Simulation summary

With harmonic transition-state theory on RPBE//rev-vdW-DF2, we obtain for the reaction SiH3Cl* → SiH3* + Cl* on Si-terminated NbSi2(10-12) precovered with 7.8 CH3 per nm² (1.53 nm² cell) (remark: the surface itself rearranges; the layer rearranges into a higher form than its reference, and a lower one may exist; the barrier may be too high, as the path starts above the reactants' lowest state; may include a further rebuilding of the surface; the barrier may be too low, as DFT didn't follow the whole path) a log10 kb (s⁻¹ per site, unit coverages) at 300 °C of 2.2.
With harmonic transition-state theory on r2SCAN+rVV10//rev-vdW-DF2, we obtain for Si3H8* → SiH3SiH2* + SiH3* on the (111) face of NiSi, Ni/Si-terminated, with 1.9 acac nm⁻² preadsorbed (1.54 nm² cell, acac: acetylacetonate) (remark: the same calculation in rev-vdW-DF2 missed its lab check on clean surfaces' barriers; the surface itself rearranges; only an estimate, as no saddle converged) a log10 kb (s⁻¹ per site, unit coverages) at 300 °C of -4.8 and a log10(sr) at 300 °C, with sr the reactive sticking coefficient without blocking by the layer of -6.2.
Calculations on the reaction Si2H6* → 2 SiH3* on Co/Si-terminated CoSi(100) precovered with 1.3 iPr-amd per nm² (1.56 nm² cell, iPr-amd: N,N'-diisopropylacetamidinate) with harmonic transition-state theory on optB88-vdW//rev-vdW-DF2 (remark: the same calculation in rev-vdW-DF2 missed its lab check on clean surfaces' barriers; the barrier may be too high, as the path starts above the reactants' lowest state) yield a log10 kb (s⁻¹ per site, unit coverages) at 300 °C of -1.2 and a log10(sr) at 300 °C, with sr the reactive sticking coefficient without blocking by the layer of 0.0.
Calculations on the reaction MoCp2Cl2* + SiH3* → MoCp2Cl* + SiH3Cl* on Mo(110) with harmonic transition-state theory on RPBE//rev-vdW-DF2 (remark: an adsorbate's ring lies on the surface, and has nearly left its metal; the barrier may be far too high, as the path may not begin at the reactant's lowest pose; only an estimate, as no saddle converged) yield a log10 kb (s⁻¹ per site, unit coverages) at 300 °C of -18.8.
With harmonic transition-state theory on RPBE//rev-vdW-DF2, we obtain for H2* → 2 H* on N-precovered Ir(111) (5.8 N/nm²) (1.03 nm² cell) (remark: the saddle is mainly another motion than the bond's breaking) a log10 kb (s⁻¹ per site, unit coverages) at 300 °C of 8.7 and a log10(sr) at 300 °C, with sr the reactive sticking coefficient without blocking by the layer of -1.6.
With harmonic transition-state theory on RPBE//rev-vdW-DF2, we obtain for the surface reaction SiCl4(a) → SiCl3(a) + Cl(a) on the Si termination of Mo3Si(110) in the presence of 5.9 preadsorbed Si atoms per nm² (1.35 nm² cell) a log10 kb (s⁻¹ per site, unit coverages) at 300 °C of 4.3 and a log10 of the reactive sticking coefficient at 300 °C of -18.3.
With harmonic transition-state theory on RPBE//rev-vdW-DF2, we obtain for Mo(NH2)(CO)5_ads → Mo(NH2)(CO)4_ads + CO_ads on Mo2N(001) (β phase, Mo/N surface termination) (remark: a ligand is bound by another atom than usual; only an estimate, as no saddle converged) a log10 kb (s⁻¹ per site, unit coverages) at 300 °C of -1.9.
Calculations on SiH3CH3* dissociation into SiH2CH3* and H* on the Si-terminated (112) surface of tetragonal WSi2 with 8.0 preadsorbed Cl atoms per nm² (1.24 nm² cell) with harmonic transition-state theory on optB88-vdW//rev-vdW-DF2 (remark: the same calculation in rev-vdW-DF2 missed its lab check on clean surfaces' barriers; the surface itself rearranges; the layer rearranges into a higher form than its reference, and a lower one may exist; the layer rearranges into a lower form than its reference; the layer has a lower arrangement that the search missed; counts from the reactant's rearranged layer; the top may be too high, as its layer is in a higher form than the reactant's; may include a further rebuilding of the surface) yield a log10 kb (s⁻¹ per site, unit coverages) at 300 °C of -1.3.
Calculations on the reaction Al(CH3CH(CH2)CH3)3F* → Al(CH3CH(CH2)CH3)3* + F* on Al-terminated RuAl(100) with harmonic transition-state theory on rev-vdW-DF2 (remark: this method missed its lab check on barriers; only an estimate, as no saddle converged) yield a log10 kb (s⁻¹ per site, unit coverages) at 300 °C of 1.9.
Calculations on the elementary step IrH(PF3)4* → IrH(PF3)3* + PF3* on Si-terminated IrSi(011) (b < a < c setting) with harmonic transition-state theory on RPBE//rev-vdW-DF2 yield a log10 kb (s⁻¹ per site, unit coverages) at 300 °C of -7.1 and a log10 of the reactive sticking coefficient at 300 °C of -16.4.
Calculations on the step Al(C2H5)3I* → Al(C2H5)2I* + C2H5* on the θ phase of CuAl2, (101) facet, Al/Cu-terminated with harmonic transition-state theory on rev-vdW-DF2 (remark: this method missed its lab check on barriers; a bond is so stretched that an adsorbate may be little more than its pieces; the surface itself rearranges; the barrier may be too low, as DFT didn't follow the whole path) yield a log10 kb (s⁻¹ per site, unit coverages) at 300 °C of -0.4.
Calculations on the dissociation of adsorbed SiH3Cl into adsorbed SiH3 and adsorbed Cl on the Si-terminated (011) surface of PtSi (b < a < c setting) precovered with 5.1 F per nm² (1.58 nm² cell) with harmonic transition-state theory on optB88-vdW//rev-vdW-DF2 (remark: the same calculation in rev-vdW-DF2 missed its lab check on clean surfaces' barriers; the surface itself rearranges; the layer rearranges into a higher form than its reference, and a lower one may exist) yield a log10 kb (s⁻¹ per site, unit coverages) at 300 °C of 1.0.
Calculations on the dissociation of adsorbed TaI2 into adsorbed TaI and I on the C-covered, Al-terminated Al3Ta(110) surface (9.3 C nm⁻²) (1.4 nm² cell) with harmonic transition-state theory on RPBE//rev-vdW-DF2 (remark: the surface itself rearranges; the layer rearranges into a lower form than its reference; the layer has a lower arrangement that the search missed; counts from the reactant's rearranged layer; the top may be too high, as its layer is in a higher form than the reactant's; the search may have missed a lower arrangement of the layer; may include a further rebuilding of the surface) yield a log10 kb (s⁻¹ per site, unit coverages) at 300 °C of 4.9.
With harmonic transition-state theory on optB88-vdW//rev-vdW-DF2, we obtain for HI* dissociation into H* and I* on Cl-covered Rh(111) (7.0 Cl atoms nm⁻²) (1.01 nm² cell) (remark: the same calculation in rev-vdW-DF2 missed its lab check on clean surfaces' barriers) a log10 kb (s⁻¹ per site, unit coverages) at 300 °C of 4.9.
With harmonic transition-state theory on rev-vdW-DF2, we obtain for the reaction Al(CH3)2Cl* + Ti(CH3)Cl3* → Al(CH3)2Cl2* + Ti(CH3)Cl2* on Al-terminated Al3Ti(110) (remark: this method missed its lab check on barriers; further bonds break past the saddle) a log10 kb (s⁻¹ per site, unit coverages) at 300 °C of 7.7.
With harmonic transition-state theory on RPBE//rev-vdW-DF2, we obtain for the reaction HI* → H* + I* on Al/Rh-terminated RhAl(110) precovered with 7.9 P per nm² (1.01 nm² cell) (remark: the surface itself rearranges; the layer rearranges into a lower form than its reference; the layer has a lower arrangement that the search missed; the search may have missed a lower arrangement of the layer; the products may have a lower form, or attract; no saddle, as the path falls straight to the products; may be too fast, as any rise to the separated fragments isn't counted; a reactant or product has no intact minimum) a log10 kb (s⁻¹ per site, unit coverages) at 300 °C of 9.9.
Calculations on the dissociation SiH3Cl* → SiH3* + Cl* on the mixed Ru/Si-terminated RuSi(110) surface (CsCl structure) precovered with 2.1 tmm per nm² (0.97 nm² cell, tmm: trimethylenemethane) with harmonic transition-state theory on RPBE//rev-vdW-DF2 (remark: the barrier may be too high, as the path starts above the reactants' lowest state; the path may rise further; only an estimate, as no saddle converged) yield a log10 kb (s⁻¹ per site, unit coverages) at 300 °C of 5.8 and a log10(sr) at 300 °C, with sr the reactive sticking coefficient without blocking by the layer of -4.0.
With harmonic transition-state theory on r2SCAN+rVV10//rev-vdW-DF2, we obtain for Ru(PF3)5* dissociation into Ru(PF3)4* and PF3* on I-precovered Ru(0001) (2.5 I/nm²) (1.59 nm² cell) (remark: the same calculation in rev-vdW-DF2 missed its lab check on clean surfaces' barriers; an adsorbed state may be short-lived; the layer rearranges into a lower form than its reference; the layer has a lower arrangement that the search missed; the search may have missed a lower arrangement of the layer; the saddle is mainly another motion than the bond's breaking; further bonds break past the saddle) a log10 kb (s⁻¹ per site, unit coverages) at 300 °C of -21.7.